compound  case  method  remark  gas permeation barrier, taken as the maximum insertion energy along the easiest path through the glass with respect to the free gas [eV]  E_a for diffusion (highest transition state on the easiest route through the glass vs. the most stable site) [eV]
amorphous SiO₂ with one OH group per six Si atoms (Si₃₆O₇₅H₆ model)  one NO molecule, at one cell's bottleneck, in a ring of 6 Si and 6 O atoms, centred 1.96 Å from the nearest atom of the undisturbed glass, closest contact N to O 2.40 Å  r²SCAN on r²SCAN+rVV10 geometries  not checked against measurements; the glass is a bond-switching model; the search can miss sites where the gas takes an electron or reacts  1.27  1.41